r2SCAN ΔSCF on r2SCAN+rVV10 geometries run on bare GaAs (110) substrate, surface As atom (bonded to 3 Ga, and to B of the adsorbate; 0.3 Å below the adsorbate-free surface's top heavy atom) beside intact adsorbed BCl3, coverage 0.74 per nm² (remark: its lab check passed, but had no case like this; its calibration, in a metal, may not carry over) finished: As 3d5/2 binding energy (referenced to the vacuum level of the adsorbate-free surface, calibrated to one measured line) = 46.17 eV